DFT results

PBE+D3(BJ) run on In2TeSe (space group Cm), free-standing 2D crystal, 1-layer slab (remark: doubtful) finished: electron affinity = 4.08 eV
HSE06@PBE run on Ta2O5 (space group Cmmm), (010)-oriented surface, film thickness 13.0 Å finished: electron affinity = 3.98 eV; vs experiment: Ta2O5 (phase not stated): electron affinity = 3.3 eV
r2SCAN+D3(BJ) run on rocksalt NaF (space group Fm-3m), (001)-oriented surface, film thickness 4.5 Å finished: electron affinity = 0.61 eV
PBEsol run on In2CS (space group P3m1), (11-20)-oriented surface, film thickness 3.8 Å finished: electron affinity = 4.08 eV